ZnAl₂P₂I₂ in #5 (+2% biaxial strain in (001), no Poisson relaxation) was studied in PBE, where its harmonic mean of the directional hole effective masses equals 0.829 m₀, its elastic strain energy equals 5.577 meV per atom and its average in-plane normal stress (+ tensile, − compressive) equals 1.556 GPa.
Within r2SCAN, TaNb2VO10 in Amm2 (remark: doubtful) is found to have a harmonic mean of the directional hole effective masses of 2.592 m₀.
Within PBEsol, Cd₂ZnTe₃ in #44 (-1% (010) biaxial strain) is found to have a harmonic mean of the directional hole effective masses of 0.159 m₀, an elastic strain energy of 1.685 meV per atom and an average in-plane normal stress (+ tensile, − compressive) of -0.742 GPa.
rock-salt lead selenide in #225 was studied in PBE, where its harmonic mean of the directional hole effective masses equals 0.131 m₀. When PbSe (Fm-3m) is measured, the hole mass is 0.34 m_e (weighted average).
Within r²SCAN+D3(BJ)-ATM, ZrSiC2 in P3m1 (-0.8% biaxial strain in the (0001) plane) is found to have a harmonic mean of the directional hole effective masses of 1.113 m₀.
Within PBE, Na₂TaNbO₆ in #5 is found to have a harmonic mean of the directional hole effective masses of 2.442 m₀.
A 2D sheet of molybdenum trisulfide (uniaxial strain of +1.5% parallel to the shortest primitive vector, no Poisson relaxation) was studied in PBE (remark: doubtful: the cells may differ in a second way, such as a distortion that only some of them made, so their differences needn't come from the stated change), where its harmonic mean of the directional hole effective masses equals 4.773 m₀ and its elastic strain energy equals 0.513 meV per atom.
Within WC, Ba₂ZrSnO₆ in #225 is found to have a harmonic mean of the directional hole effective masses of 1.186 m₀.
Within r2SCAN, CaZn₃O₄ in #121 (uniaxial strain ε = -0.5% along [100]) is found to have a harmonic mean of the directional hole effective masses of 1.161 m₀.
Within r²SCAN+rVV10, GaAl₂Sb₃ in #44 is found to have a harmonic mean of the directional hole effective masses of 0.159 m₀.
Within PBEsol, Ba2HfPbO6 in P4/mmm (remark: doubtful) is found to have a harmonic mean of the directional hole effective masses of 0.834 m₀.
HfSi2O6 in C222 (+3.6% shear strain between [100] and [001]) was studied in GLLB-SC (remark: doubtful), where its harmonic mean of the directional hole effective masses equals 3.501 m₀.
SbBN2 in P-3m1 (+1.5% uniaxial strain along [0001]) was studied in LDA, where its harmonic mean of the directional hole effective masses equals 0.562 m₀.
LaLuY2O6 in Pm was studied in r2SCAN, where its harmonic mean of the directional hole effective masses equals 1.173 m₀.
Within PBEsol, ordered Sn₀.₁Si₀.₉ in #82 (keeping the GeSi₉ lattice) is found to have a harmonic mean of the directional hole effective masses of 0.217 m₀.
cubic strontium hafnate (under 8 GPa) was studied in rSCAN (remark: doubtful), where its harmonic mean of the directional hole effective masses equals 1.208 m₀.
Within PBE, perovskite barium stannate (remark: doubtful) is found to have a harmonic mean of the directional hole effective masses of 1.026 m₀.
silver plumbite in #15 was studied in PBE (remark: doubtful), where its harmonic mean of the directional hole effective masses equals 1.026 m₀.
KHfAsCl₂ in #187 was studied in LDA, where its harmonic mean of the directional hole effective masses equals 1.610 m₀.
ordered W₀.₅Mo₀.₅O₃ in #25 was studied in PBE+rVV10L+U (remark: doubtful), where its harmonic mean of the directional hole effective masses equals 1.652 m₀.
Within PBEsol, Pb₂ZrSnO₆ in #99 (uniaxial strain ε = -1.2% along [001]) is found to have a harmonic mean of the directional hole effective masses of 0.662 m₀, an elastic strain energy of 1.279 meV per atom and a tension-positive uniaxial stress of -2.279 GPa.
Within PBEsol, Na2La2Ti3O10 in I4/mmm (at 8 GPa) (remark: doubtful) is found to have a harmonic mean of the directional hole effective masses of 1.422 m₀.
Cd₂ZnCl₆ in #164 (uniaxially strained by +4.5% along [112̄0], zero transverse strain) was studied in r²SCAN+D3(BJ) (remark: doubtful), where its harmonic mean of the directional hole effective masses equals 1.863 m₀.
NaSr2O6Cl in Fm-3m was studied in PBE (remark: doubtful), where its harmonic mean of the directional hole effective masses equals 1.491 m₀.